DFT results

At the r2SCAN level, a complex of a P-on-In antisite defect and In-site Mg (PIn–MgIn) in cubic InP (F-43m) (charge +1, Cs symmetry, local vibrational mode: the 2nd highest of 12 found about its light atoms) (remark: further local modes may be missing) shows a displacement angle θ relative to ⟨100⟩ (defect P) of 24 °.